DFT results

Formula & Case & Theory & Remark & Al 2p3/2 chemical shift referenced to the substrate's own Al 2p3/2 line [eV] & Initial-state part of BE(Al 2p3/2) − BE(substrate Al 2p3/2) [eV] & Al 2p3/2 core-level shift from the substrate line (final-state part only) [eV] \\
\hline
a-Al2O3 (7.2 F/nm²) & surface Al atom (bonded to F and 4 O, and to F of the adsorbate; 3.4 Å below the adsorbate-free surface's top heavy atom) beside reacted SiF4 (split into F3Si (on Al, F and O) and F (on Al)), coverage 0.90 per nm² & r2SCAN ΔSCF on r2SCAN+rVV10 geometries & its lab check passed, but had no case like this; one small patch, and a learned potential made the glass; the surface is metastable, as it has a lower form; other products may be lower & 0.47 & 0.30 & 0.17 \\